Simulation summary

## isolated Co adatom on a pseudomorphic Cu monolayer on Mo(110)
r2SCAN+rVV10 results
remark: the adatom is metastable, as it's lower once it enters or rearranges the surface; it's partly embedded in the top layer; the added element's arrangement is assumed
distance to the nearest Cu atom (at its lowest site): 2.27 Å
height above the clean surface's outermost atom (at its lowest site): 0.42 Å
Bader charge (at its lowest site): 0.01 e
magnitude of its Hirshfeld spin moment (at its lowest site): 1.88 μB

## interstitial O in a stack of amorphous HfO<sub>2</sub> sandwiched between TiN(001) electrodes, 1.7 Å from the terminating plane of the electrode at interface 1, density per area 8.6×10¹³ cm⁻²
HSE06 results
remark: one site in one model; the defect moves or rebonds away from this site
number of Bader electrons that the electrode gains from the defect: -0.96
Bader charge of the O atom: -1.30 e

## amorphous 1:3:2 indium-gallium-zinc oxide, In atom (bonded to 5 O; 3.91 Å from the defect) at interstitial H (charge -1; as a hydroxyl; nearest metals Ga at 2.4 Å, Zn at 2.5 Å, In at 3.1 Å, Ga at 3.4 Å and Zn at 3.7 Å)
HSE06 on r2SCAN geometries results
remark: such values missed their lab check, which had only other elements; a learned potential made the glass; it may ionize in a larger cell; metals trap two of the electrons, and in HSE06 such forms are almost never as stable as charge +1; the sign means little, as η is near 1
quadrupole coupling C_Q of ¹¹⁵In: 196 MHz

## Si<sub>0.5</sub>Ge<sub>0.5</sub>(100)(2×1) with one F per dimer atom, etch step F(g) → F (on its neighbour Si), with the surface's Si-Si parted (the first reaction of F• near the Ge-Si dimer bond of (*Ge)2(*SiF)GeF), cell area 1.22 nm²
r2SCAN+rVV10 results
remark: a structure isn't fully relaxed; its electronic state is in doubt; one random arrangement of the alloy
zero-point correction to the reaction energy (from the separated reactants to the product): 0.05 eV